According to HSE06 on r²SCAN geometries, Be-doped InSb (F-43m, 9.0×10²⁰ cm⁻³, 6.25% of In sites substituted) (periodic doping, neutral charge state, lattice vectors held at pristine r2SCAN+rVV10 values, SOC off) (remark: this method missed its lab check) has a calculated bandgap shift upon doping, measured between the host-like band edges of 0.026 eV.
At the r²SCAN level, α-Ga2O3 (R-3c) with Cl on 2.08% of the O sites (1.3×10²¹ cm⁻³) (periodic array of neutral dopants, at the undoped r2SCAN lattice, no spin-orbit coupling) (remark: the same calculation in HSE06 missed its lab check) shows a calculated bandgap shift upon doping, measured between the host-like band edges of 0.029 eV.
At the LAK on r²SCAN geometries level, GaAlAs2 (P-4m2) with Se on 3.12% of the As sites (6.8×10²⁰ cm⁻³) (ordered alloy, periodic array of neutral dopants, at the undoped r2SCAN lattice, no spin-orbit coupling) (remark: the same calculation in HSE06 missed its lab check) shows a calculated bandgap shift upon doping, measured between the host-like band edges of -0.005 eV.
According to LAK on r²SCAN geometries, heavily calcium-doped InAs (F-43m, 1.1×10²¹ dopant atoms/cm³ on 6.25% of the indium sites) (periodic doping, neutral charge state, lattice vectors held at pristine r2SCAN+rVV10 values, SOC off) (remark: the same calculation in HSE06 missed its lab check) has a calculated bandgap shift upon doping, measured between the host-like band edges of 0.214 eV.
According to LAK on r²SCAN geometries, Sn-doped GaP (F-43m, 3.9×10²⁰ cm⁻³, 1.56% of Ga sites substituted) (regularly spaced neutral dopants, constrained to the pristine r2SCAN cell, no SO coupling) (remark: the same calculation in HSE06 missed its lab check) has a calculated bandgap shift upon doping, measured between the host-like band edges of -0.028 eV.
At the HSE06 on r²SCAN geometries level, Se-doped AlP (F-43m, 3.8×10²⁰ cm⁻³, 1.56% of P sites substituted) (regularly spaced neutral dopants, constrained to the pristine r2SCAN cell, no SO coupling) (remark: this method missed its lab check) shows a calculated bandgap shift upon doping, measured between the host-like band edges of -0.023 eV.
According to LAK on r²SCAN geometries, S-doped InAlP₂ (P4̅m2), 6.25% S_P, 1.4×10²¹ cm⁻³ (periodically doped ordered alloy, neutral impurities, r2SCAN cell parameters from before doping, excluding SOC) (remark: the same calculation in HSE06 missed its lab check) has a calculated bandgap shift upon doping, measured between the host-like band edges of 0.034 eV.
At the r²SCAN on r²SCAN+rVV10 geometries level, 2H-MoTe2 (P63/mmc) with Br on 2.08% of the Te sites (5.4×10²⁰ cm⁻³) (bulk layered crystal, periodic array of neutral dopants, at the undoped r2SCAN+rVV10 lattice, site symmetry m, no spin-orbit coupling) (remark: not checked against measurements; another form is close in energy, and other methods may prefer it; other states lie between the host-like edges) shows a calculated bandgap shift upon doping, measured between the host-like band edges of 0.001 eV.